First-principles data

transition-state theory on HSE06-D3(BJ)//r2SCAN+rVV10 run on (101) face of α-cristobalite (SiO₂) bearing 4.9 single silanols (≡Si–OH) per square nanometre, reaction O-SiMe(OMe)2* + H2O → O-SiMe(OH)(OMe)* + MeOH (co-reactant's ligand exchange; following O-H* + SiMe(OMe)3 → O-SiMe(OMe)2* + MeOH; the grafted Si is bonded to one O of the surface), 1.63 nm² surface cell (remark: r2SCAN+rVV10 missed its lab check on barriers; a higher saddle may lie on the way) finished: log10 of the rate constant of crossing the barrier in s⁻¹ (from the adsorbed state, 300 °C) = 0.3, log10 of the rate constant of crossing the barrier in s⁻¹ (from the adsorbed state, 400 °C) = 1.9
transition-state theory on r2SCAN+rVV10 run on NH₂/NH-terminated β-Si₃N₄(0001) (6.0 and 6.0 nm⁻², respectively), reaction N-AlEt2* + N2H4 → N-AlEt(NHNH2)* + C2H6 (co-reactant's ligand exchange; following N-H* + AlEt3 → N-AlEt2* + C2H6; the grafted Al is bonded to one N and two NH2 of the surface), 1.50 nm² surface cell (remark: this method missed its lab check on barriers; a higher saddle may lie on the way) finished: log10 of the rate constant of crossing the barrier in s⁻¹ (from the adsorbed state, 100 °C) = -6.5, log10 of the rate constant of crossing the barrier in s⁻¹ (from the adsorbed state, 200 °C) = -2.4, log10 of the rate constant of crossing the barrier in s⁻¹ (from the adsorbed state, 300 °C) = 0.2, log10 of the rate constant of crossing the barrier in s⁻¹ (from the adsorbed state, 400 °C) = 2.1
transition-state theory on r2SCAN+rVV10 run on Ge(001) 2×1 surface without co-adsorbates, reaction SiH2CH3* → SiH(CH3)* + H* (decomposition of an adsorbed fragment; the group's H moves to a surface Ge atom that is bonded to its site, and its Si atom bonds to a surface Ge atom that is bonded to its site) at neighbouring atoms of two dimers in one row (Ge-SiH2CH3 and Ge-H), surface cell area 2.56 nm² (remark: this method missed its lab check on barriers; a state with two lone dangling bonds may have a lower, spin-polarized form; the reference surface relaxed to a lower form) finished: log10 of the rate constant of crossing the barrier in s⁻¹ (300 °C) = 7.8, log10 of the rate constant of crossing the barrier in s⁻¹ (400 °C) = 8.5, log10 of the rate constant of crossing the barrier in s⁻¹ (500 °C) = 9.1
transition-state theory on ωB97M-V//r2SCAN+rVV10 run on hydroxylated bixbyite In2O3(111), with 3.4 bridging OH per nm², reaction OH* + NH3 → NH2* + H2O (surface group's replacement), 1.78 nm² cell (remark: not checked against measurements; the barrier may be largely the molecule's release from another site; the products lie above the transition state) finished: log10 of the rate constant of crossing the barrier in s⁻¹ (from the adsorbed state, 400 °C) = 5.3
transition-state theory on ωB97M-V//r2SCAN+rVV10 run on clean GaN(10-10), reaction Mg(C5H5)2(g) → MgC5H5* + C5H5* (dissociative adsorption; MgC5H5 goes to the N atom and C5H5 to the Ga atom) at two top atoms that face each other across a trough (bare Ga and bare N), 1.32 nm² cell (remark: r2SCAN+rVV10 missed its lab check on barriers; a higher saddle may lie on the way; a lower path may exist; crowded by its periodic images; the saddle covers only a later part of the step) finished: log10 of the rate constant of crossing the barrier in s⁻¹ (from the start of the path, 700 °C) = 11.1, log10 of the rate constant of crossing the barrier in s⁻¹ (from the start of the path, 900 °C) = 11.5, log10 of the rate constant of crossing the barrier in s⁻¹ (from the start of the path, 1100 °C) = 11.7
transition-state theory on RPBE//r2SCAN+rVV10 run on uncovered Cu(111) surface, reaction NH2* → NH* + H* (ligand's decomposition on a metal; following NH3 → NH2* + H), surface cell area 0.88 nm² (remark: not checked against measurements) finished: log10 of the rate constant of crossing the barrier in s⁻¹ (100 °C) = -5.9, log10 of the rate constant of crossing the barrier in s⁻¹ (200 °C) = -1.9, log10 of the rate constant of crossing the barrier in s⁻¹ (300 °C) = 0.7, log10 of the rate constant of crossing the barrier in s⁻¹ (400 °C) = 2.5
transition-state theory on rev-vdW-DF2//r2SCAN+rVV10 run on Ta(110) bearing 0.8 terrace F per nm², etch step *Ta + *F → TaF(g) (the Ta is an adatom, and takes F from the terrace), surface unit cell of 1.23 nm² (remark: not checked against measurements; a higher saddle may lie on the way; its electronic state is in doubt; the products lie above the transition state) finished: log10 of the rate constant of crossing the barrier in s⁻¹ (25 °C) = 0.8, log10 of the rate constant of crossing the barrier in s⁻¹ (250 °C) = 6.1, log10 of the rate constant of crossing the barrier in s⁻¹ (600 °C) = 8.9
transition-state theory on HSE06-D3(BJ)//r2SCAN+rVV10 run on NH₂/H-terminated AlN(10-10) (one NH₂ per surface Al, one H per surface N), reaction N-AlMe(OiPr)* + NH2 → N-Al(OiPr)(CH2)* + NH3 (hydrogen abstraction by a radical; following N-H* + AlMe2(OiPr) → N-AlMe(OiPr)* + CH4; the grafted Al is bonded to one N and one NH2 of the surface), 0.93 nm² surface cell (remark: not checked against measurements) finished: log10 of the rate constant of crossing the barrier in s⁻¹ (from the adsorbed state, 100 °C) = 9.5
transition-state theory on HSE06-D3(BJ)//r2SCAN+rVV10 run on (001)-oriented Si with an otherwise H-saturated 2×1 surface reconstruction, reaction CH3* + H* → CH4(g) (recombinative desorption) at facing atoms of two dimer rows (Si-CH3 and Ge-H), 2.36 nm² surface cell (remark: r2SCAN+rVV10 missed its lab check on barriers) finished: log10 of the rate constant of crossing the barrier in s⁻¹ (400 °C) = -7.9, log10 of the rate constant of crossing the barrier in s⁻¹ (600 °C) = -3.1, log10 of the rate constant of crossing the barrier in s⁻¹ (800 °C) = -0.2, log10 of the rate constant of crossing the barrier in s⁻¹ (1000 °C) = 1.9
transition-state theory on ωB97M-V//r2SCAN+rVV10 run on diamond(001)-2x1, H-covered except at the site, reaction F* + H* → HF(g) (recombinative desorption) at the two atoms of one dimer (C-F and C-H), surface cell area 1.01 nm² (remark: r2SCAN+rVV10 missed its lab check on barriers) finished: log10 of the rate constant of crossing the barrier in s⁻¹ (700 °C) = -3.4, log10 of the rate constant of crossing the barrier in s⁻¹ (900 °C) = -0.2, log10 of the rate constant of crossing the barrier in s⁻¹ (1100 °C) = 2.0
transition-state theory on ωB97M-V//r2SCAN+rVV10 run on La₂O₃ (0001) (hexagonal, hydroxylated, 10.0 OH/nm²), reaction O-H* + O-La(iPrCp)2* → (O)2La(iPrCp)* + iPrCpH (later ligand exchange; following O-H* + La(iPrCp)3 → O-La(iPrCp)2* + iPrCpH; the grafted La is bonded to one O and two OH of the surface), surface cell area 1.20 nm² (remark: r2SCAN+rVV10 missed its lab check on barriers; the products lie above the transition state) finished: log10 of the rate constant of crossing the barrier in s⁻¹ (100 °C) = -1.0, log10 of the rate constant of crossing the barrier in s⁻¹ (200 °C) = 1.9, log10 of the rate constant of crossing the barrier in s⁻¹ (300 °C) = 3.7, log10 of the rate constant of crossing the barrier in s⁻¹ (400 °C) = 5.1
transition-state theory on rev-vdW-DF2//r2SCAN+rVV10 run on clean Si(111) 2×2 surface with Si adatoms, reaction GeH3CH3(g) → GeH2CH3* + H* (dissociative adsorption; GeH2CH3 goes to the Si rest atom and H to the Si adatom) at an adatom and the nearest rest atom (bare Si and bare Si), surface cell area 1.54 nm² (remark: r2SCAN+rVV10 missed its lab check on barriers) finished: log10 of the rate constant of crossing the barrier in s⁻¹ (from the adsorbed state, 800 °C) = 8.5, log10 of the rate constant of crossing the barrier in s⁻¹ (from the adsorbed state, 1000 °C) = 9.0
transition-state theory on ωB97M-V//r2SCAN+rVV10 with a CCSD(T) cluster correction run on otherwise H-covered 4H-SiC(000-1) with bilayer steps, reaction SiH2Cl* + H* → SiH2* + HCl(g) (elimination from an adsorbed fragment; the group's Cl leaves with the other site's H, and its Si atom bonds to that site) at an atom of a step's edge and a top atom bonded to it (Si-SiH2Cl and C-H), 2.62 nm² cell (remark: not checked against measurements) finished: log10 of the rate constant of crossing the barrier in s⁻¹ (1100 °C) = 1.7, log10 of the rate constant of crossing the barrier in s⁻¹ (1350 °C) = 3.4, log10 of the rate constant of crossing the barrier in s⁻¹ (1600 °C) = 4.7
transition-state theory on ωB97M-V//r2SCAN+rVV10 run on otherwise clean AlSb(110) surface, reaction Cl* + H* → HCl(g) (recombinative desorption) at two bonded surface atoms (Al-Cl and Sb-H), surface cell area 1.61 nm² (remark: r2SCAN+rVV10 missed its lab check on barriers) finished: log10 of the rate constant of crossing the barrier in s⁻¹ (400 °C) = 0.6, log10 of the rate constant of crossing the barrier in s⁻¹ (550 °C) = 2.9, log10 of the rate constant of crossing the barrier in s⁻¹ (700 °C) = 4.5
transition-state theory on r2SCAN+rVV10 run on hydroxylated α-Al₂O₃(0001) (15.3 bridging OH nm⁻²), reaction O-H* + B(OEt)3 → O-B(OEt)2* + EtOH (first ligand exchange), 1.37 nm² surface cell (remark: this method missed its lab check on barriers; the products lie above the transition state) finished: log10 of the rate constant of crossing the barrier in s⁻¹ (from the adsorbed state, 100 °C) = 6.7, log10 of the rate constant of crossing the barrier in s⁻¹ (from the adsorbed state, 200 °C) = 8.0, log10 of the rate constant of crossing the barrier in s⁻¹ (from the adsorbed state, 300 °C) = 8.8, log10 of the rate constant of crossing the barrier in s⁻¹ (from the adsorbed state, 400 °C) = 9.4
transition-state theory on RPBE//r2SCAN+rVV10 run on otherwise clean GaSb(110) surface, reaction Ga(C2H5)2* → GaC2H5* + H* + C2H4(g) (β-hydride elimination; the group's β H atom goes to a surface Ga atom that is three or more bonds from its site) at two bonded surface atoms (Ga-H and Sb-Ga(C2H5)2), surface cell area 1.58 nm² (remark: not checked against measurements) finished: log10 of the rate constant of crossing the barrier in s⁻¹ (400 °C) = 3.0, log10 of the rate constant of crossing the barrier in s⁻¹ (550 °C) = 4.8, log10 of the rate constant of crossing the barrier in s⁻¹ (700 °C) = 6.1
transition-state theory on HSE06-D3(BJ)//r2SCAN+rVV10 run on otherwise clean GaAs(111)A with the 2×2 reconstruction, reaction Cl* + H* → HCl(g) (recombinative desorption) at two bonded surface atoms (Ga-Cl and As-H), surface cell area 1.66 nm² (remark: r2SCAN+rVV10 missed its lab check on barriers) finished: log10 of the rate constant of crossing the barrier in s⁻¹ (400 °C) = 4.8, log10 of the rate constant of crossing the barrier in s⁻¹ (550 °C) = 6.3, log10 of the rate constant of crossing the barrier in s⁻¹ (700 °C) = 7.4
transition-state theory on ωB97M-V//r2SCAN+rVV10 run on ZnF₂(110) with a single extra ZnF₂ formula unit, ligand transfer F* + AlCl(CH3)2 → Cl* + AlF(CH3)2, which hands Cl to the added Zn atom (originally bonded to 5 F), surface unit cell of 1.65 nm² (remark: r2SCAN+rVV10 missed its lab check on barriers; a higher saddle may lie on the way; the products lie above the transition state) finished: log10 of the rate constant of crossing the barrier in s⁻¹ (from the adsorbed state, 150 °C) = 9.8, log10 of the rate constant of crossing the barrier in s⁻¹ (from the adsorbed state, 250 °C) = 10.5, log10 of the rate constant of crossing the barrier in s⁻¹ (from the adsorbed state, 350 °C) = 11.0
transition-state theory on HSE06-D3(BJ)//r2SCAN+rVV10 run on hydroxylated anatase TiO2(001), with 4.7 terminal OH per nm², reaction O-H* + O-TiF3* → (O)2TiF2* + HF (later ligand exchange; following O-H* + TiF4 → O-TiF3* + HF; the grafted Ti is bonded to one O and one OH of the surface), 1.28 nm² cell (remark: r2SCAN+rVV10 missed its lab check on barriers; the products lie above the transition state) finished: log10 of the rate constant of crossing the barrier in s⁻¹ (100 °C) = 5.7, log10 of the rate constant of crossing the barrier in s⁻¹ (200 °C) = 7.2, log10 of the rate constant of crossing the barrier in s⁻¹ (300 °C) = 8.2, log10 of the rate constant of crossing the barrier in s⁻¹ (400 °C) = 9.0
transition-state theory on rev-vdW-DF2//r2SCAN+rVV10 run on adsorbate-free NiO(100), etch step *OH + *OH → *O + H2O(g) (H2O forming from OH and a neighbouring OH; once the site has reacted with 2 HBr), surface unit cell of 1.38 nm² (remark: not checked against measurements; no Hubbard U; the initial surface may have a lower form) finished: log10 of the rate constant of crossing the barrier in s⁻¹ (25 °C) = -0.5, log10 of the rate constant of crossing the barrier in s⁻¹ (250 °C) = 5.4, log10 of the rate constant of crossing the barrier in s⁻¹ (600 °C) = 8.5
transition-state theory on ωB97M-V//r2SCAN+rVV10 run on MgF₂ surface with (110) orientation, ligand transfer F* + B(CH3)3 → CH3* + BF(CH3)2, which hands CH3 to a top Mg atom (originally bonded to 5 F), surface unit cell of 1.58 nm² (remark: r2SCAN+rVV10 missed its lab check on barriers; a lower path may exist; the products lie above the transition state) finished: log10 of the rate constant of crossing the barrier in s⁻¹ (from the adsorbed state, 150 °C) = -13.0, log10 of the rate constant of crossing the barrier in s⁻¹ (from the adsorbed state, 250 °C) = -8.0, log10 of the rate constant of crossing the barrier in s⁻¹ (from the adsorbed state, 350 °C) = -4.6
transition-state theory on ωB97M-V//r2SCAN+rVV10 run on LaF₃ surface with (0001) orientation, ligand transfer F* + ZrCl4 → Cl* + ZrFCl3, which hands Cl to a top La atom (originally bonded to 9 F), surface unit cell of 1.33 nm² (remark: r2SCAN+rVV10 missed its lab check on barriers; a higher saddle may lie on the way; a lower path may exist; the products lie above the transition state) finished: log10 of the rate constant of crossing the barrier in s⁻¹ (from the adsorbed state, 150 °C) = 5.4, log10 of the rate constant of crossing the barrier in s⁻¹ (from the adsorbed state, 250 °C) = 6.7, log10 of the rate constant of crossing the barrier in s⁻¹ (from the adsorbed state, 350 °C) = 7.6